In the lab, unstrained MgSe (zinc blende, F-43m) shows a band gap of 4.05 eV (300 K). Calculations on wurtzite MgSe (P63mc) (+1.2% biaxial strain in the (11-20) plane) with hybrid DFT (HSE06) yield a calculated minimum direct band gap of 3.596 eV.

With rMS-RPBEl, we obtain for BeZnSeTe (Pmm2) an atomic volume of 23.1 Å³/atom.

With LAK, we obtain for NiGe (P4/nmm) (on the lattice of NiSi) an electronic density of states near the Fermi level (within about 0.2 eV) of 0.264 states/eV per atom and an average band velocity magnitude at EF of 6.664 10⁵ m/s.

Calculations on SrAl2As2 (P63/mmc) with r²SCAN0 yield a calculated energy gap of 1.48 eV.